First-principles data

compound & symmetry & method & result \\
\hline
BaCa$_2$Mg$_6$Sb$_6$ & P-31m & MS0 & electron effective mass m* 0.31 m_0 \\
ordered Ga$_{0.25}$Al$_{0.75}$Sb & R3m & PET-MAD-S 1.6 (machine-learned potential) & lowest Γ-point phonon frequency excluding acoustic modes (imaginary reported as negative) 37.59 1/cm \\
rock salt CsBr & Fm-3m & PET-OMAD-S (machine-learned potential) & average volume per atom 46.4 Å³ per atom \\
MgZn3SeSTe2 & Pm & HSEsol & calculated smallest valence-to-conduction band gap at the same k-point 1.799 eV \\